Computed values

- PtS2 [P-3m1, #164]: DFT-LDA bulk modulus 87 GPa